DFT results

We ran B3LYP-D4/C-PCM on the first intermediate in the aqueous cleavage of the Ti-N bond of Ti(OOH)(OH)2-NHTi(OH)3 (a cluster model of titanium nitride in peroxide) by HF2⁻ (3 further explicit waters, etchant at 1 mol/L, a path on which the metal first binds the new group; at this point: with the bond whole and a new group other than water on the metal) and found that its Ti-N distance (bond to the leaving group) is 2.159 Å, its Ti-F distance (new bond) is 1.900 Å and its angle between the new bond and the bond to the leaving group is 140 degrees.

When the second transition state in the aqueous cleavage of the Ti-N bond of Ti(OH)3-NH2 (a cluster model of the oxidised surface of a nitride of Ti) by F⁻ (3 further explicit waters, etchant at 1 mol/L, a path on which the metal first binds the new group; at this point: Ti-N breaks) is calculated with B3LYP-D4/C-PCM, the Ti-N distance (bond to the leaving group) is 3.026 Å and the magnitude of the imaginary frequency is 134 cm-1.

When gaseous Ti(NEt2) (name: (diethylamido)titanium) is calculated with ωB97X-D3(BJ) (remark: a ground state's spin is unsure), the Ti-N distance is 1.939 Å.

When gaseous Ti(NMe2)3(OPh) is calculated with PBE0-D3(BJ), the Ti-N distance (centre to ligand) is 1.882 Å, the Ti-O distance (centre to ligand) is 1.852 Å, the intrinsic atomic orbital charge on the central Ti is 1.35 e and the Bader charge on the central Ti is 2.15 e.